At the r2SCAN level, anatase TiO2 (I41/amd) with Ge on 1.56% of the Ti sites (4.6×10²⁰ cm⁻³) (periodic array of neutral dopants, at the undoped r2SCAN lattice, no spin-orbit coupling) (remark: not checked against measurements) shows a scattering potential of the dopant for conduction electrons (product of cell volume and r.m.s. matrix element, wave vector change 0.66 Å⁻¹, 0.12 eV from the band edge) of 46 eV Å³. According to ωB97M-V/SMD//B3LYP-D4, the first TS for cleaving the Si-N bond of Si(NH<sub>2</sub>)<sub>3</sub>-NH<sub>2</sub> (silicon nitride cluster) with aqueous F⁻ (6 further explicit waters, etchant at 1 mol/L, associative path; at this point: Si-F forms) has a Wiberg index of the scissile Si–N bond to the leaving group of 0.70, an IAO atomic charge at the Si centre of 1.73 e, an IAO atomic charge on the departing N atom of -1.01 e and a Wiberg bond order of the Si–F bond being formed of 0.18. According to ωB97M-V//ωB97X-D3(BJ), the gas-phase dissociation SiCl3(hmds)⁻ → SiCl3⁻ + hmds (hmds: bis(trimethylsilyl)amido) (remark: not checked against measurements) has an energy change on dissociation at 0 K of 2.26 eV. At the optB86b-vdW on r²SCAN geometries level, Ir diffusion by exchange with a vacancy in HfN (Fm-3m) (Hf-site substitutional–vacancy pair, vacancy also on the Hf site) (remark: not checked against measurements) shows a binding energy of the solute–vacancy pair (positive values mean binding) of 0.10 eV. According to LAK on r²SCAN geometries, a Zn atom (bonded to 4 O; 3.45 Å from the defect) at interstitial H (charge -1; as H on metal; nearest metals Zn at 1.6 Å, Zn at 1.7 Å, Ga at 3.3 Å, Zn at 3.4 Å and Zn at 3.5 Å) in a-Ga-Zn-O (cation ratio Ga:Zn = 1:5) (remark: such values missed their lab check; a learned potential made the glass; usually not the lowest form at this charge; includes a lasting rearrangement of the glass; the sign means little, as η is near 1) has a ⁶⁷Zn quadrupolar coupling constant C_Q of 23.0 MHz. At the HSE06 level, the complex formed by a substitutional N impurity at the O site and a substitutional Ta impurity at the Zr site in m-O<sub>2</sub>Zr (charge +1, spin 1/2, on the O site with 3 Zr at a mean 2.09 Å, about C1 symmetry, nucleus: Ta with 6 O at 1.93 to 2.20 Å and 1 N at 2.03 Å, part of the defect, 2.03 Å from the atom with the most spin) (remark: transition-metal guests' couplings missed their lab check; this charge is never the stable one; the PAW potential made test molecules' isotropic parts too large; the isotropic part lacks core polarization; in a test radical the isotropic part was over 25% off the all-electron value) shows a ¹⁸¹Ta principal hyperfine constant of smallest magnitude of -67.0 MHz, a principal ¹⁸¹Ta HFCC (second largest in magnitude) of -70.9 MHz and a largest-magnitude principal value of A(¹⁸¹Ta) of -79.1 MHz. According to r²SCAN+rVV10//rev-vdW-DF2, CH<sub>3</sub>CHI on Rh(111) with 1.3 hfac nm⁻² preadsorbed (1.57 nm² cell, hfac: hexafluoroacetylacetonate) (remark: the same calculation in rev-vdW-DF2 missed its lab check on clean surfaces; the slab's lower magnetic state isn't used) has a formation energy relative to CH<sub>4</sub>(g), HI(g) and H<sub>2</sub>(g) of -0.01 eV. At the HSE06 ΔSCF on r²SCAN+rVV10 geometries level, an O atom (in ClMoO2; bonded to Mo; one of 2 alike) of reacted MoO2Cl2 (split into ClHMoO3 (with OH from the slab, with no bond to the surface) and Cl (on Zn)) on hydroxylated wurtzite ZnO(10-10), with 3.0 terminal OH, 3.0 bridging OH and 3.0 H2O per nm² (coverage 0.75 per nm²) (remark: its lab check passed, but had no case like this; other products may be lower; less sure, as electrons probably drifted into a level that the hole pulls down) shows an E<sub>B</sub>(O 1s) (adsorbate-free surface E<sub>vac</sub> = 0, calibrated to one experimental line) of 536.30 eV and an oxygen 1s core-electron binding energy shift (ΔCEBE) from the same level in the substrate of 1.35 eV. According to r²SCAN+rVV10//rev-vdW-DF2, Si(CH3)(OC(CH3)(CHC(CH3)(O))) adsorbed on Pt(111) (remark: the same calculation in rev-vdW-DF2 missed its lab check) has a ΔE<sub>form</sub> (ref. CH<sub>4</sub>(g), SiH<sub>4</sub>(g), H<sub>2</sub>O(g), H<sub>2</sub>(g)) of 1.95 eV. At the rev-vdW-DF2//r²SCAN+rVV10 level, the reaction Zr(tfac)4* → Zr vacancy + Zr(tfac)4(g) (tfac = trifluoroacetylacetonate) at a top Zr atom (originally bonded to 6 F; already out on the surface, 6.4 Å from its lattice site) on fluorinated monoclinic ZrO2(-111), with 18.0 F per nm² (in a rebuilt form of the surface, 1.33 nm² cell) (remark: not checked against measurements; a state may be metastable; crowded by its periodic images; includes a rearrangement of the surface; the surface has many rebuilt forms, and lower ones may exist; the surface is metastable, as it has a lower form) shows an E<sub>des</sub>(etch product) of 2.52 eV. At the PBEsol level, a SiGeSeTe monolayer of the SnS structure type whose top side carries Si and Se and whose bottom side carries Ge and Te (fixed-lattice homogeneous switching) (remark: not checked against measurements; the gap closes away from the polar form, so it's sensitive to the k-mesh) shows an energy barrier ΔE for ferroelectric switching of 78.62 meV per 4-atom cell. According to harmonic transition-state theory on rev-vdW-DF2, the reaction Ru(dmpd)2* → Ru(CH3C(CH2)CHC(CH2)CH2)(dmpd)* + H* on Ru(10-15) precovered with 5.9 CO per nm² (1.69 nm² cell, dmpd: 2,4-dimethylpentadienyl) (remark: this method missed its lab check on clean surfaces' barriers; any barrier to entering the layer is left out; may be too fast, as any rise to the separated fragments isn't counted) has a base-10 logarithm of the reaction probability per incident gas molecule at 300 °C, if not blocked by the layer of 0.0. At the RPBE on r²SCAN geometries level, a substitutional Ti impurity at the Al site in Al<sub>2</sub>Au (Fm-3m) (remark: not checked against measurements) shows a defect formation energy of dissolved Ti, chemical potentials fixed by bulk Ti and bulk Al of 0.53 eV. At the RPBE//r²SCAN+rVV10 level, the reaction 1/2 O2(g) → O(surface) on initially unpassivated gold (111) surface with oxygen adsorbed to an areal density of 4.6 atoms/nm² (0.87 nm^2 surface supercell) (remark: r2SCAN+rVV10 missed its lab check; a rebuilt layer, which a real surface needn't reach) shows a coverage-averaged reaction energy, 0 → this coverage of 0.37 eV and an average reaction energy from 3.4 per nm² to this coverage of 0.72 eV. At the harmonic transition-state theory on RPBE//rev-vdW-DF2 level, the reaction AlH(CH3)2* → AlH(CH3)* + CH3* on Al-terminated RuAl(100) precovered with 2.5 Me-amd per nm² (1.61 nm² cell, Me-amd: N,N'-dimethylacetamidinate) shows a decadic logarithm of the forward rate coefficient in s⁻¹ at 200 °C of 4.0, a decadic logarithm of the forward rate coefficient in s⁻¹ at 300 °C of 5.6, a decadic logarithm of the forward rate coefficient in s⁻¹ at 400 °C of 6.8, a log10 of the reverse rate constant in s⁻¹ at 300 °C, per site at unit coverages of 6.3 and a base-10 logarithm of the reaction probability per incident gas molecule at 300 °C, if not blocked by the layer of -12.8. According to HSE06 on r²SCAN geometries, an O atom (bonded to 2 In, 1 Ga and 1 Zn; 3.70 Å from the defect) at an O vacancy (charge 0; the missing O was bonded to 3 In and 1 Zn; nearest metals In at 1.7 Å, Zn at 1.9 Å, In at 2.5 Å, In at 2.6 Å and In at 3.2 Å) in amorphous multicomponent oxide with In, Ga and Zn cations in a mole ratio of 2:1:3 (remark: such values missed their lab check; a learned potential made the glass; includes a lasting rearrangement of the glass) has a ¹⁷O C_Q of -2.98 MHz.